Within DFT-PBEsol, GaAl$_2$InP$_4$ in Cm, monoclinic is found to have a hole mass (harmonic mean over directions) of 0.322 m_e. A (100) slab of AgCo$_3$ in I4/mmm, tetragonal (5.5 Å thick film) was studied in DFT-r2SCAN, where its work function equals 4.4 eV. A (10$\bar{1}$0) slab of Hf$_2$CO in R$\bar{3}$m, rhombohedral (4.7 Å thick film) was studied in DFT-PBE (remark: doubtful: it includes the strain energy of another functional's geometry), where its surface energy equals 2.3 J/m². A (010) slab of TiHfSi$_2$ in P2$_1$/m, monoclinic (3.7 Å thick film) was studied in DFT-PBE, where its work function equals 4.2 eV. Within mBJ, a Ta dopant on a Ti site (TaTi) (site 1 of 2) in Ti$_3$ZrO$_8$ in C222, orthorhombic (1 of 9 replaced) is found to have a calculated widest gap near the Fermi level of 2.924 eV and a calculated gap between filled and empty levels of 0.000 eV. Within MEAM (force field), the (10-10) surface of hcp Y in P63/mmc (6.2 Å film) is found to have a surface energy of 1.6 J/m². Zr$_3$HfN$_4$ in Pm$\bar{3}$m, cubic was studied in DFT-r2SCAN, where its transverse speed of sound in a polycrystal equals 4.258 km/s and its elastic Debye temperature equals 616.3 K. Within DFT-PBE, a F dopant on an O site (FO) (site 1 of 2) in ZrHfSi$_2$O$_8$ in I$\bar{4}$, tetragonal (1 of 16 replaced) is found to have a lattice constant a of 4.799 Å, a lattice constant c of 10.62 Å, a mean distance from the doped site to its nearest neighbour of 1.724 Å and a change in volume per atom of 1.735 %.